PBEsol gives CoPdPt2N (P4/mmm) a magnetic moment of 0.3 μB per atom.